r²SCAN+U gives AlTiV2O6 [R3] a band gap pressure coefficient of -1.2 meV/GPa, a calculated dE_g/d ln V of 0.27 eV, a calculated logarithmic volume derivative of the minimum direct bandgap of 0.22 eV, a fractional change in magnetic moment per fractional change in volume of 0.23 and a bulk modulus B of 219 GPa.